First-principles data

Formula & Symmetry & Theory & ΔE$_{mix}$ vs. P$\bar{4}$m2 GeSi$_{3}$ and P$\bar{4}$m2 CSi$_{3}$ [meV atom⁻¹] \\
\hline
GeCSi$_{6}$ & P$\bar{4}$2m, #111 & PET-MAD-S 1.6 (machine-learned potential) & 56.31 \\